First-principles data

Calculations on rhombohedral Zn$_2$TeSe (#160) with r2SCAN meta-GGA yield a density of 5.46 g/cm^3, a decomposition energy ΔE$_d$ (compound minus competing phases) of 31 meV atom⁻¹ and an E$_{coh}$ of 2.61 eV per atom.
Calculations on FeCo4Ga (C2/m) with r2SCAN meta-GGA yield a mean atomic volume of 11.5 Å³/atom.
Calculations on monoclinic Dy$_9$Y$_6$H$_4$O$_{15}$F$_{11}$ (#8) with r2SCAN meta-GGA yield a bulk modulus B$_0$ of 145 GPa.
With r2SCAN meta-GGA, we obtain for cubic Fe$_{22}$GaB$_6$ (#225) a calculated VBM–CBM gap of 0.00 eV.